| Formula | Space group | Method | Result |
|---|---|---|---|
| Na2Cu(SeO4)2 | P-1 | r2SCAN+U | mean Bader charge (Na) 0.91 e; mean Bader charge (Cu) 1.28 e; mean Bader charge (Se) 2.96 e; mean Bader charge (O) -1.13 e |
| Ba3(BO3)P | No. 194 | r2SCAN + SOC | valence spin splitting 0.00 meV; valence spin splitting coefficient α 0.00 eV Å; conduction spin splitting 0.00 meV; conduction spin splitting coefficient α 0.00 eV Å |
| Mg8RuSn2 | No. 71 | r2SCAN | reflectance (450 nm) 63 %; reflectance (550 nm) 63 %; reflectance (633 nm) 58 %; reflectance (650 nm) 57 % |
| Cs3Li2PuBr9 | No. 164 | r2SCAN+rVV10 | electron density of states mass 8.7 m_e; effective density of conduction states at 300 K 6.5e+20 per cm³; distance to the next conduction band of its spin 0.16 eV; hole mass 2.3 m_e; hole density of states mass 5.3 m_e; effective density of valence states at 300 K 3e+20 per cm³ |
| β-TeI | No. 12 | r2SCAN+rVV10 | elastic constant (C46) -1.3 GPa |
| NaCdScF6 | P42nm | r2SCAN | electron density of states mass 0.68 m_e; effective density of conduction states at 300 K 1.4e+19 per cm³; distance to the next conduction band 0.70 eV; hole mass 5.3 m_e; hole density of states mass 16 m_e; effective density of valence states at 300 K 1.6e+21 per cm³ |
| NaLa2AgSe4 | P2/m | r2SCAN+rVV10 | electron mass (at 11° from [101]) 0.66 m_e; electron mass (along b) 0.72 m_e; electron mass (at 6° from [10−1]) 0.86 m_e |
| Sc4AuGa3 | No. 25 | r2SCAN | magnetisation 0.025 T; spin polarisation at Fermi level 20 % |
| Rb3AgNp2O9 | No. 164 | r2SCAN | nearest neighbours (Np–O) 1.93 Å; nearest neighbours (Ag–O) 2.43 Å; nearest neighbours (Rb–O) 3.01 Å |
| Ba2UVO6 | No. 166 | r2SCAN+U | hole mass (in the ab plane) 2.2 m_e; hole mass (along c) 1.9 m_e |
| BaCaRh2Si2 | No. 99 | r2SCAN+rVV10 | magnetisation 0.028 T; spin polarisation at Fermi level -33 % |
| V2WO8 | No. 8 | r2SCAN | calculated least direct gap slope with log volume 3.11 eV; hydrostatic bulk modulus 64.8 GPa |